Computed values

A surface Ga atom (bonded to H and 3 O; level with the adsorbate-free surface's top heavy atom) beside reacted trisilylamine (split into H8NSi3 (on Ga and O) and H (on Ga)) on bare (010)-oriented β-Ga2O3 surface (surface coverage 0.73 nm⁻²) was studied in r²SCAN ΔSCF on r²SCAN+rVV10 geometries (remark: its lab check passed, but had no case like this; the surface is metastable, as it has a lower form; its calibration, in a metal, may not carry over; other products may be lower), where its core-level Ga 2p3/2 binding energy (from the vacuum level of the adsorbate-free surface, calibrated to one measured line) equals 1123.26 eV.